DFT results

[DFT (r2SCAN)] Ag7Cr4O16 in R-3m: magnetic moment per atom = 0.00 μ_B/atom
[G0W0@HSE06 with spin-orbit coupling] Bi8Mo7Se14S12 in P3, start: HSE06: calculated band gap = 0.38 eV
[r2SCAN+rVV10] Hg3ZnF4 in P21/c: magnetic moment per atom = 0.00 μ_B/atom
[DFT (r2SCAN)] Tl3Sc5O12 in R-3, (0001) surface: ionization potential (IP) = 6.27 eV